Calculated properties

1. CaYSn2 in P4/mmm: DFT (LDA) volume 25.4 Å³ per atom